Calculated properties

clean Ru(0001) surface, band of the bend of CH bonded to two C, Pt and Ru (mixed with the twist of CH2 bonded to C and Ru; the 3rd highest in wavenumber of 8 such; one mode per cell) at the reacting site after the step Pt(MeCp)Me3 → C9H15Pt* + H* (Pt(MeCp)Me3 dissociates at a C-H bond of the ring's methyl), A$_{cell}$ = 1.0 nm² | r2SCAN+rVV10 (remark: not checked against measurements; the product may have lower forms) | out-of-plane IR intensity per cell 0.0 km/mol
amorphous HfO2 with 6.7 OH per nm², surface O atom (bonded to 3 Hf; 3.8 Å below the adsorbate-free surface's top heavy atom) beside reacted Al(NMe2)3 (turned into C6H19AlN3 (with H from the slab, on Hf and O)), coverage 0.84 per nm² | r2SCAN on r2SCAN+rVV10 geometries (remark: one small patch, and a learned potential made the glass; other products may be lower) | net Bader charge of the oxygen atom in the ground state -1.28 e | net Bader charge of the core-ionized oxygen atom, core-hole charge included -0.78 e
alpha-aluminum oxide in No. 167, pair made of Al-site Mg and O-site N (Mg$_\text{Al}$–N$_\text{O}$), charge -1, spin 1/2, about C1 symmetry, nucleus: O with 4 Al at 1.85 to 1.98 Å, 2.63 Å from the atom with the most spin | HSE06 hybrid DFT | isotropic part of the ¹⁷O hyperfine tensor -9.69 MHz | uniaxial hyperfine constant b of the oxygen-17 nucleus (A∥ = a + 2b) -5.52 MHz | ¹⁷O nuclear quadrupole coupling e²Qq/h 2.44 MHz | η$_Q$ 0.49 | Voronoi spin population of the atom 0.030 electrons | s contribution to the site's PAW-sphere spin magnetisation 0.001 electrons
rhombohedral LaAlO3 in R-3c, N on O's site next to N on O's site, in its lowest form at each charge | DD-r2SCAN (remark: rough, as the host's stress is far from linear; depends on the cell's size; not checked against measurements) | lowest principal value of the elastic dipole tensor for q = +4, E$_F$ = E$_{VBM}$ (positive = expansive) 22.0 eV | second-largest principal value of the elastic dipole tensor P$_{ij}$ at q = +4 with the Fermi level at the valence band edge (positive sign for expansion) 25.3 eV | highest elastic dipole principal value for the defect with charge +4, Fermi level at the top of the valence band (expansion positive) 30.1 eV
hexagonal rhenium in No. 194, freestanding 1.25-nm-diameter nanowire oriented along the [2-1-10] direction, 23 atoms/cell, 300 K, I ∥ wire axis | r2SCAN meta-GGA (remark: not checked against measurements) | G$_{ball}$ 18.5 G₀ | ballistic Landauer conductance per cross-sectional area G/A 1.17 ×10¹⁵ S/m² | Sharvin conductance per unit area relative to the bulk value 1.05 | (σ/τ)/(σ/τ)_bulk at equal constant τ 0.827
near-interfacial nitrogen vacancy in the SiO$_2$/GaN(1-100) system, 1.7 Å into the GaN from interface 1, site bonded to 4 Ga | HISS (remark: one site in one model; the defect moves or rebonds away from this site; includes a wider rearrangement of the stack; the same calculation in HSE06 missed its lab check) | Hubbard U of the defect level, U_eff, with q = 0 as the middle charge state -1.05 eV
Zn and Ge co-doped wurtzite AlN (4.17% and 4.17% of cation sites, respectively), zero external stress, single Al$_{44}$Zn$_2$Ge$_2$N$_{48}$ SQS cell, lowest-lying free (unconstrained) switching path found, 48-f.u. cell | r2SCAN+rVV10 | transition-state volume per cation 21.32 Å3 | c/a ratio at the saddle point 1.620 | calculated VBM–CBM gap (at the transition state) 3.91 eV
clean Cu(111) surface, surface Cu atom (bonded to 9 Cu, and to N of the adsorbate; 0.3 Å above the adsorbate-free surface's top heavy atom; one of 2 alike) beside intact adsorbed Zr(NEtMe)4, coverage = 0.67/nm2 | r2SCAN ΔSCF on r2SCAN+rVV10 geometries (remark: its lab check passed, but had no case like this) | binding energy of the Cu 2p3/2 photoemission line (zero at the Fermi level, calibrated using one measured line) 932.56 eV | binding energy offset of the copper 2p3/2 photoemission peak from the substrate's own peak -0.24 eV | Cu 2p3/2 XPS shift due to initial-state effects, measured from the substrate's own peak -0.20 eV | final-state component of the Cu 2p3/2 CLS (referenced to the substrate line) -0.04 eV
OH-terminated α-cristobalite SiO$_2$(101) with 4.9 single Si-OH groups per nm², band of the bend of OH bonded to Si (mixed with the Si-O stretch of OH bonded to Si; motion of the slab's own bonds; the lower in wavenumber of 2 such; one mode per cell) at the reacting site before the step Zn-O-H* + Hf(NMe2)4 → Zn-O-Hf(NMe2)3* + HNMe2 (earlier: ZnMe2 binds at O-H and loses Me as CH4, then H2O replaces the grafted group's Me with OH, releasing CH4), A$_{cell}$ = 1.6 nm² | rev-vdW-DF2 (remark: such values missed their lab check in r2SCAN+rVV10) | harmonic vibrational wavenumber ν̃ 967 cm-1
cubic aluminum in No. 225, randomly distributed substitutional Zn on Al sites, c = 5.8/100 per lattice site | DFT (PBEsol) | closest Zn···Zn contact 2.80 angstrom | smallest separation between any zinc atom and its nearest aluminum neighbour 2.78 angstrom | closest Al···Al contact 2.80 angstrom
hydroxylated wurtzite ZnO(0001) surface with a bridging OH density of 5.6 nm⁻², reaction O-H* + Zn(iPr)2 → O-Zn(iPr)* + C3H8 (first ligand exchange), lateral cell area of 1.08 nm² | transition-state theory on rev-vdW-DF2//r2SCAN+rVV10 (remark: r2SCAN+rVV10 missed its lab check on barriers; a barrierless path may exist; a lower path may exist; the polar slab has an unscreened field) | log10 k (s⁻¹) for barrier crossing from the adsorbed state, 100 °C 8.4 | log10 k (s⁻¹) for barrier crossing from the adsorbed state, 200 °C 9.4 | log10 k (s⁻¹) for barrier crossing from the adsorbed state, 300 °C 10.0 | log10 k (s⁻¹) for barrier crossing from the adsorbed state, 400 °C 10.4
non-crystalline In–Ga–Zn oxide with [In]:[Ga]:[Zn] = 2:1:2, Zn atom (neighbours O at 1.84, 1.89 and 1.98 Å; nearest metal In at 3.09 Å; 2.76 Å from the defect) at an O vacancy (charge +2; the missing O was bonded to 2 In and 1 Zn; nearest metals In at 2.3 Å, Zn at 2.6 Å, Zn at 2.8 Å, In at 2.9 Å and Zn at 3.2 Å) | r2SCAN meta-GGA (remark: not checked against measurements; a learned potential made the glass; without the cell's charged background, about 0.2 eV higher per unit of positive charge; with the core hole its sign may differ) | initial-state ΔBE(Zn 1s) vs. the Zn mean in the defect-free film 1.06 eV | initial-state contribution to the Zn 1s binding energy shift, referenced to the same atom with no defect present 1.13 eV
HF attack on the germanium model cluster GeH$_2$(GeH$_3$)-GeH$_3$ with Ge–Ge bond rupture in aqueous solution, 4 additional explicit water molecules, 1 M etchant, direct pathway without adduct formation | ωB97M-V/C-PCM//B3LYP-D4 (remark: this method missed its lab check) | ΔG of the reactant complex vs. separated reactants (25 °C) 50.2 kJ mol⁻¹ | relative free energy of the product complex (PC) at 25 °C, with the sum of the isolated reactants set to zero 55.8 kJ mol⁻¹
cubic boron nitride in No. 216, B-site Gd (Gd$_\text{B}$) | r2SCAN meta-GGA (remark: this charge state isn't settled) | nearest-neighbour Gd–N distance, charge state +2 1.93 angstrom | Gd off-site displacement, q = +2 0.24 angstrom
bare Rh(111) surface, ordered monolayer of the phosphonic acid C6H2F5O3P (R-PO(OH)2 → RPO3H* + ½ H2, R = pentafluorophenyl), 3.22 molecules/nm², 2 per cell | optB88-vdW on rev-vdW-DF2 geometries (remark: not checked against measurements; noisy by about 0.05 eV) | bare-substrate work function 5.45 eV
a-SiC:H with 42 at.% H (modeled as Si$_{40}$C$_{44}$H$_{60}$), reaction Si-C + H2S → Si-SH + H-C of one molecule with one Si-C bond, 3 typical bonds, averaged | rev-vdW-DF2 on r2SCAN+rVV10 geometries (remark: the same calculation in r2SCAN+rVV10 missed its lab check on reaction energies; the glass is a bond-switching model; many such bonds gave no path) | Δ$_r$E relative to the infinitely separated molecule and glass, negative if exoergic 1.78 eV
amorphous Ga-Zn-O with Ga:Zn = 2:1, O atom (bonded to 2 Ga and 1 Zn; to 2 Ga and 2 Zn without the defect; 3.59 Å from the defect) at an O vacancy with one H 2.5 Å away (charge -1; as H on metal; the missing O was bonded to 2 Ga and 2 Zn; the metals nearest to the vacant site are Zn at 1.6 Å, Ga at 2.1 Å, Ga at 2.2 Å, Zn at 2.4 Å and Ga at 3.6 Å) | r2SCAN meta-GGA (remark: such values missed their lab check; a learned potential made the glass; metals trap two of the electrons) | ¹⁷O C_Q -2.54 MHz | asymmetry parameter η of the electric field gradient tensor 0.50
amorphous In-Ga-O with In:Ga = 1:5, Ga atom (bonded to 4 O; 3.06 Å from the defect) at an O vacancy holding one H (charge -1; as H on metal; the missing O was bonded to 1 In and 2 Ga; nearest metals Ga at 1.7 Å, In at 1.8 Å, Ga at 2.2 Å, Ga at 3.2 Å and Ga at 3.3 Å) | r2SCAN meta-GGA (remark: not checked against measurements; a learned potential made the glass; metals trap two of the electrons, and in HSE06 such forms are almost never as stable as charge +1; without the cell's charged background, about 0.2 eV higher per unit of positive charge; with the core hole its sign may differ) | initial-state ΔBE(Ga 1s) vs. the Ga mean in the defect-free film 0.16 eV | initial-state contribution to the Ga 1s binding energy shift, referenced to the same atom with no defect present 0.03 eV
non-crystalline In–Ga–Zn oxide with [In]:[Ga]:[Zn] = 2:1:3, 10 O atoms (those within 4 Å of the defect) at an O vacancy (charge +2; the missing O was bonded to 3 In and 1 Zn; nearest metals In at 2.2 Å, Zn at 2.4 Å, In at 2.4 Å, In at 2.5 Å and Zn at 2.8 Å) | r2SCAN meta-GGA (remark: not checked against measurements; a learned potential made the glass; without the cell's charged background, about 0.2 eV higher per unit of positive charge) | initial-state ⟨E$_B$(defect) − E$_B$(no defect)⟩ for the O 1s level of the same atoms 0.31 eV
aqueous cleavage of the Si-Si bond of SiH(OSiH3)2-SiH3 (a cluster model of silicon's native oxide) by acid hydrolysis with H3O⁺, 3 additional explicit water molecules, 1 M etchant, direct pathway without adduct formation | ωB97M-V/C-PCM//B3LYP-D4 (remark: this method missed its lab check; probably too high, as the hydronium must stay beside the bond) | free energy of activation ΔG$_{act}$ (25 °C, max. rise from reactants or any prior minimum) 168.2 kJ mol⁻¹ | log10 k (Eyring, per bond, k in s⁻¹, 25 °C, 1 M etchant) -16.7
CaMgSi$_2$O$_6$ glass, reaction Ca-O + HF → Ca-F + H-O of one molecule with one Ca-O bond, for cleavage of one typical Ca–O bond of length 2.43 Å, Ca center bound to 7 O, departing O bound to 1 Si and 3 Ca, angles at O of 105°, 110° and 117° to the bond | r2SCAN on r2SCAN+rVV10 geometries (remark: barely checked against measurements; a learned potential made the glass; other bonds change too; probably about 0.2 eV too low, to judge by coupled cluster on molecules; the search is unsure in glasses with a metal) | reaction barrier measured from the free molecule and the empty glass 0.25 eV | activation energy relative to the molecule's lowest-energy state next to the bond 0.81 eV
CO adsorbed on Ir(211) precovered with 9.1 O per nm², 1.09 nm² cell | rev-vdW-DF2 (remark: the layer has a lower arrangement that the search missed; the search may have missed a lower arrangement of the layer) | q$_{Bader}$(ads) -0.03 e | ΔΦ$_{ads}$ -0.08 eV | highest-frequency harmonic mode of the adsorbate 2043 cm-1
third transition state (TS3) in the aqueous cleavage of the Si-Si bond of SiH(SiH$_3$)(OH)-SiH$_3$, a cluster model of silicon, by NH$_2$O⁻, 3 further explicit waters, etchant at 1 mol/L, associative path; at this point: H transfer | B3LYP-D4/C-PCM | Si–Si(leaving group) distance 4.079 angstrom | imaginary-mode frequency ν$_i$ (magnitude) 987 cm-1
gaseous Al(nBu)Cl2, name: butyldichloroaluminium | G0W0@ωB97X-D3(BJ)//ωB97X-D3(BJ) (remark: not checked against measurements) | ionization energy of occupied level 2, counted from the highest, degenerate levels grouped 11.7 eV | ionization energy of occupied level 3, counted from the highest, degenerate levels grouped 11.9 eV | ionization energy of occupied level 4, counted from the highest, degenerate levels grouped 12.3 eV | ionization energy of occupied level 5, counted from the highest, degenerate levels grouped 12.5 eV | ionization energy of occupied level 6, counted from the highest, degenerate levels grouped 13.0 eV | ionization energy of occupied level 7, counted from the highest, degenerate levels grouped 13.2 eV
bare Ni(111) surface, ordered monolayer of the sulfonic acid C6H6O3S (R-SO3H → RSO3* + ½ H2, R = phenyl), 3.85 molecules/nm², 2 per cell | optB88-vdW on rev-vdW-DF2 geometries (remark: not checked against measurements) | grafting energy per molecule from the vapour onto the ungrafted surface (favourable when negative) -1.62 eV
step HfF$_4$* + SiH$_3$* → HfF$_3$* + SiH$_3$F* on the Si-terminated (210) facet of HfSi (axes b < c < a) | RPBE//rev-vdW-DF2 | barrier height from the separately adsorbed reactants 0.93 eV
a-InGaZnO$_4$ functionalized with OH at 6.9 groups/nm², N atom (bonded to 2 C and Hf; N-C 1.45 Å, N-Hf 2.01 Å; one of 2 alike) of intact adsorbed Hf(NEtMe)4, coverage = 0.43/nm2 | HSE06 ΔSCF on r2SCAN+rVV10 geometries (remark: its lab check passed, but had no case like this; one small patch, and a learned potential made the glass; the surface is metastable, as it has a lower form; at best metastable, as a reacted form is lower) | N 1s binding energy (referenced to the vacuum level of the adsorbate-free surface, calibrated to one measured line) 402.62 eV
gas-phase insertion Si(CH3)3(N(CH3)2) + GeH2 → CH3GeH2Si(CH3)2N(CH3)CH3 | ωB97X-D3(BJ) | Hirshfeld charge at the Si center of the product 0.32 e | Hirshfeld charge at the Ge center of the product 0.18 e
gas-phase reaction NbCl5(NH3) → NbCl5 + NH3 | ωB97M-V//PBE0-D3(BJ) (remark: not checked against measurements) | free energy change ΔG for the reaction at 500 K, 1 bar 40 kJ mol⁻¹ | free energy change ΔG for the reaction at 700 K, 1 bar 14 kJ mol⁻¹
the gas-phase dissociation Y(iPr-fmd)3 → Y(iPr-fmd)2 + iPr-fmd, iPr-fmd: N,N'-diisopropylformamidinato | ωB97M-V//ωB97X-D3(BJ) (remark: not checked against measurements) | bond dissociation energy (BDE) at 0 K 5.43 eV
orthorhombic dinickel silicide in No. 62, Si-site Mn (Mn$_\text{Si}$), chemical-potential range limited by precipitation of the pure elements or by vacancies forming spontaneously, without other compounds as competing phases | RPBE on r2SCAN geometries (remark: not checked against measurements) | solution energy of Mn under Ni-rich conditions, relative to bulk Mn -0.30 eV | solution energy of Mn under Si-rich conditions, relative to bulk Mn 1.24 eV
amorphous In-Ga-O with In:Ga = 2:1, In atom (bonded to 5 O; 3.53 Å from the defect) at an O vacancy (charge +2; the missing O was bonded to 1 In and 2 Ga; nearest metals Ga at 2.1 Å, Ga at 2.2 Å, In at 2.3 Å, Ga at 3.2 Å and In at 3.5 Å) | r2SCAN meta-GGA (remark: not checked against measurements; a learned potential made the glass; without the cell's charged background, about 0.2 eV higher per unit of positive charge; with the core hole its sign may differ) | initial-state ΔBE(In 1s) vs. the In mean in the defect-free film -0.17 eV | initial-state contribution to the In 1s binding energy shift, referenced to the same atom with no defect present 0.21 eV